crystal	space group	system	method	remark	result
Al$_{6}$PAsSb$_{4}$	P1	-	DD-r²SCANH	-	theoretical maximum gap around the Fermi energy 1.625 eV; theoretical gap between the highest occupied and lowest unoccupied levels 1.625 eV
Bi$_{2}$ScCa	R$\bar{3}$m	-	TM	-	density of states N(E) averaged over approximately E$_{F}$ ± 0.4 eV 0.591 states/eV per atom
Sn$_{2}$GeS$_{3}$Se$_{3}$	P3m1	Sb substitutional on Se (site 2 of 3), 1 in 12	LDA	-	substitution energy 1.02 eV
WSSe	Pm	freestanding sheet, 4 layers	rVV10	doubtful	electron affinity (EA) 4.18 eV
La3InO3	C2/m	neutral O vacancy (site 3 of 3), 28-atom cell	HISS+SOC	doubtful	density of states N(E) averaged over approximately E$_{F}$ ± 0.4 eV 0.184 states/eV per atom
Al$_{4}$Cu$_{2}$NiIr	Cmm2	-	HSE06	-	density of states N(E) averaged over approximately E$_{F}$ ± 0.4 eV 0.223 states/eV per atom
LuYLa$_{2}$O$_{6}$	P2$_{1}$/c	S substitutional on O (site 2 of 3), 8.33% S	r2SCAN	-	theoretical maximum gap around the Fermi energy 4.258 eV; theoretical gap between the highest occupied and lowest unoccupied levels 4.258 eV
LiC$_{2}$HO$_{2}$ (010)	P$\bar{1}$	4.7 Å film	r2SCAN	-	electron affinity (EA) 3.12 eV